1. Zn3Ni12Ge (space group Im-3m): BEEF-vdW magnetization M 0.3 μB per atom
2. Co4TaTi5 (space group P4/mmm): r2SCAN+rVV10 magnetization M 0.3 μB per atom